GeC3Si6 [Cm, monoclinic], (001) in-plane biaxial strain of +1%
functional: PBEsol
calculated band gap: 0.00 eV